First-principles data

A15 OsMo₃, (100) slab by RPBE (remark: on the Mo side of (100), next to Mo and Os) → activation barrier E_a for N₂(ads) dissociation calculated with the RPBE functional 1.32 eV, RPBE dissociative adsorption energy of N₂ (adjacent fragments) -0.78 eV
ordered Mg₀.₂₅Hg₀.₅Zn₀.₂₅Se [I4̄] by r2SCAN+rVV10 → magnetic moment 0.00 μ_B/atom
Co₃Sc₂Si [P6₃/mmc], (0001) slab by r2SCAN → surface energy per unit area 1.92 J m⁻²
Li2BiNbO6 [R3] by r2SCAN → magnetic moment 0.00 μ_B/atom
calcium orthostannate [Pbam], (111) slab by G₀W₀@r2SCAN, with the vacuum from r2SCAN → G₀W₀ ionization energy (IE) of the lowest-energy facet 6.88 eV, G0W0 electron affinity of the most stable surface 1.70 eV
Ta₃ZnS₆ [P6₃22] by r2SCAN → bulk modulus B_0 88 GPa
ThTeS [Pnma] by r2SCAN → shear modulus μ 40 GPa, Young modulus 105 GPa
La16AuIn15O48 [P-1] by r2SCANh → V/N 14.0 Å³ per atom
GdCsF₄ [Cmcm] by r2SCAN (remark: the magnetic order is undecided) → maximum local magnetic moment 6.82 μB, volume magnetization μ_0M 0.00 T, FM stabilisation energy against the most favourable competing order 0.0 meV per magnetic atom
LiBiTeSe [R3m], (10-17) surface by r2SCAN+rVV10 → surface energy per unit area 0.39 J m⁻²
Mg₂OTe [Pmmn] by r2SCAN → magnetic moment 0.00 μ_B/atom
IrAl₁₆Ga₈In₇O₄₈ [P1] by HSE06 → magnetic moment 0.00 μ_B/atom
In₁₄PtGe₆S₂₈ [P1̄], (010) slab by r2SCAN → surface energy per unit area 0.23 J m⁻²
Li7SrCo10Al12 [P4/nmm] by r2SCAN → density 3.94 g/cm^3, energy relative to competing phases 32 meV atom⁻¹, cohesive energy of the solid 3.80 eV/atom, total density of states (TDOS) at E_F 0.32 per eV per atom
TiTl₂O₅ [Pnma] by perturbation theory for the dielectric response (r2SCAN) → electronic dielectric constant used for the polaron calculation 6.44
CeSiO [Cmcm], (130) surface by r2SCAN → adsorption energy of intact NH₃ (r²SCAN) -0.86 eV
Sc2NbAlC2 [P63/mmc] by r2SCAN → bulk modulus B_0 135 GPa
AlTa₂C [R3̄m] by r2SCAN → V/N 15.0 Å³ per atom
ordered In₀.₅Al₀.₅P [I4̄2d] by evGW0 from r2SCAN → minimum direct band gap (evGW0) 2.64 eV; vs experiment: In0.5Al0.5P (alloy, F-43m): smallest direct gap 2.61 eV (film, 6e+17 carriers per cm³, p-type cladding layer in laser structure, photoreflectance)
cubic perovskite strontium germanate by r2SCAN → ε_STH − ε_VBM 0.89 eV, self-trapping energy for holes 0.19 eV
Co2Pt3Ge3 [Pbam] by r2SCAN → density 12.82 g/cm^3, energy relative to competing phases 173 meV atom⁻¹, cohesive energy of the solid 4.95 eV/atom, total density of states (TDOS) at E_F 0.34 per eV per atom
Cd₂HgK₂Te₄ [C2/c] by r2SCAN+rVV10 → density 5.36 g/cm^3, cohesive energy of the solid 2.43 eV/atom
BiAl₄Ti₆ [P4/nmm] by r2SCAN → bulk modulus B_0 109 GPa
Sr2HgTiV2O10 [P-1] by B3LYP → calculated direct gap E_g^dir 4.43 eV, density 4.85 g/cm^3, energy relative to competing phases 41 meV atom⁻¹